[r²SCAN] alpha-Al2O3 (R-3c), vacancy of O, charge 0 (remark: the vacancy's electrons may be shared out unevenly): average partial charge from Bader analysis of 2 aluminum atoms 1.8 Å away from the defect center = 1.83 e, average partial charge from Bader analysis of 2 aluminum atoms 2.0 Å away from the defect center = 2.44 e, average partial charge from Bader analysis of 2 oxygen atoms 2.5 Å away from the defect center = -1.70 e, average partial charge from Bader analysis of 2 oxygen atoms 2.6 Å away from the defect center = -1.70 e, average partial charge from Bader analysis of 4 oxygen atoms 2.7 Å away from the defect center = -1.68 e, average partial charge from Bader analysis of 4 oxygen atoms 2.9 Å away from the defect center = -1.68 e
[r²SCAN on r²SCAN+rVV10 geometries] HfO2(-111) (monoclinic, fluorinated, F coverage 18.3 nm⁻²), Al atom (in CH3Al; bonded to C, and to 3 F of the surface) of reacted AlMe3 (split into CH3Al (on F) and C2H6 (with no bond to the surface)), surface concentration Γ = 0.76 nm⁻² (remark: the surface is metastable, as it has a lower form; other products may be lower): initial-state Bader charge of Al (no core hole) = 2.43 e, final-state Bader charge of Al, including the core-hole charge = 2.78 e, change in adsorbate Bader electron population from the ground state to the core-hole state (overestimates electron transfer) = 0.27
[r²SCAN on r²SCAN+rVV10 geometries] clean NiAl(110), surface Al atom (bonded to 6 Ni and 3 Al, and to Cl of the adsorbate; 0.1 Å above the adsorbate-free surface's top heavy atom; one of 4 alike) beside intact adsorbed TiCl4, surface concentration Γ = 1.08 nm⁻²: initial-state Bader charge of Al (no core hole) = 1.72 e, final-state Bader charge of Al, including the core-hole charge = 0.23 e
[r²SCAN on r²SCAN+rVV10 geometries] clean RuAl(110), surface Al atom (bonded to 6 Ru and 2 Al, and to Nb of the adsorbate; 0.3 Å below the adsorbate-free surface's top heavy atom) beside intact adsorbed NbCl5, surface concentration Γ = 1.00 nm⁻² (remark: at best metastable, as a reacted form is lower): initial-state Bader charge of Al (no core hole) = 1.64 e, final-state Bader charge of Al, including the core-hole charge = 0.16 e
[r²SCAN on r²SCAN+rVV10 geometries] clean AlN(10-10), Al atom (in C2H6Al; bonded to 2 C, and to 2 N of the surface) of reacted AlMe3 (split into C2H6Al (on Al and N) and CH3 (on Al)), surface concentration Γ = 1.08 nm⁻² (remark: other products may be lower): initial-state Bader charge of Al (no core hole) = 2.33 e, final-state Bader charge of Al, including the core-hole charge = 2.38 e, change in adsorbate Bader electron population from the ground state to the core-hole state (overestimates electron transfer) = 0.42
[r²SCAN on r²SCAN+rVV10 geometries] (101)-oriented α-cristobalite SiO2 with a single-silanol surface concentration of 4.9 × 10¹⁴ cm⁻², Al atom (bonded to 3 C, and to O of the surface) of intact adsorbed AlMe3, surface concentration Γ = 0.61 nm⁻²: initial-state Bader charge of Al (no core hole) = 2.31 e, final-state Bader charge of Al, including the core-hole charge = 2.39 e, change in adsorbate Bader electron population from the ground state to the core-hole state (overestimates electron transfer) = 0.12
[r²SCAN] HfN (Fm-3m), Al migration by the interstitial mechanism: Bader charge of Al in the lowest-energy configuration = 0.02 e, μ(Al) in the lowest-energy state = 0.0 Bohr magnetons, ground-state relaxation volume = 24.0 Å3, closest Al-N contact in the lowest-energy structure = 1.76 angstrom